First-principles data

Crystal & Case & Functional & Remark & Shortest Ni–C bond length [angstrom] & Largest bond length d(Ni–C) [angstrom] & Adsorbate–surface Ni–N bond length [angstrom] & Vertical offset Δz from the highest non-H atom of the pre-adsorption surface [angstrom] \\
\hline
pristine TiN (100) facet & Ni atom (in C5H5Ni; bonded to 5 C, and to N of the surface) of reacted NiCp2 (split into C5H5Ni (on N) and C5H5 (on Ti)), at a coverage of 0.86/nm² & r2SCAN+rVV10 & other products may be lower & 2.11 & 2.13 & 1.81 & 1.7 \\